First-principles data

We ran r²SCAN on LiNbO3-type magnesium titanium trioxide and found that its mh* (harmonic average over directions) is 1.927 mₑ, its GH is 93.22 GPa, its Hill Young's modulus EH is 238.5 GPa, its c11 is 338.7 GPa and its c12 is 131.8 GPa.
When MgCd3SeS3 (Amm2) is calculated with BEEF-vdW, the mh* (harmonic average over directions) is 0.357 mₑ and the highest Gamma-point phonon wavenumber of the calculated cell is 292.6 cm⁻¹.
We ran MS0 on BSbO4 (F-43m) (remark: doubtful) and found that its mh* (harmonic average over directions) is 2.479 mₑ.
When Ga2Si4O11 (P-1) is calculated with LDA (remark: doubtful), the mh* (harmonic average over directions) is 5.538 mₑ.